According to rev-vdW-DF2, bulk solid Nb2Cl10 (molecular solid, P21/c, 2 f.u. per primitive cell) has a dens. of 2.832 g cm⁻³, a lattice constant along the unique axis of 10.163 angstrom and a lowest zone-center optical phonon frequency of 41 cm-1.
According to ωB97M-V/C-PCM//B3LYP-D4, the aqueous-phase hydrolysis of the Ge-Si linkage by water in the Ge(SiH3)3-SiH3 cluster representing SiGe (extra explicit H2O: 3, medium: pure water, mechanism: direct with no adduct) (remark: this method missed its lab check; the change with temperature is unreliable; ωB97M-V's barriers for Ge and SiGe are far above those from measured etch rates) has a log10 of the reaction rate per bond in 1/s from the Eyring equation for pure water at 80 °C of -21.4 and a log10 of the reaction rate per bond in 1/s from the Eyring equation for pure water at 160 °C of -16.3.